Task: estimate the PBEsol result for a Pd-vacancy complex (PdTi–VTi) in alpha-Ti [P63/mmc] (lowest-energy state along the hop path) (remark: a rival form or path lies close; this method missed its lab check).
Answer: relaxation volume -10.8 Å³

Q: What does DD-r2SCAN give for an Os-for-In substitution (OsIn) in bixbyite In2O3 (In site surrounded by 6 O atoms averaging 2.18 Å away, m_tot(q = +2) = 3 μB, m_tot(q = +1) = 2 μB) (remark: the host also self-traps holes; such barriers missed their lab check, and real ones can be far lower)?
A: The classical capture barrier from the configuration-coordinate curves (hole capture at charge +1) is 1.04 eV and the Marcus capture barrier (hole capture at charge +1) is 1.01 eV.